formula & space group & functional & remark & computed reach of filled surface states into the gap [eV] \\
\hline
BaSi4O9 & Ama2 & a search for surface states (r²SCAN) & - & 0.34 \\
rock-salt beryllia & - & a search for surface states (r²SCAN) & a learned potential puts a cut that couldn't be used 0.48 J/m² lower; the crystal distorts in a learned potential & 0.20 \\
BaMg3Al2Ge2O10Cl2 & C2 & a search for surface states (r²SCAN) & - & 0.01 \\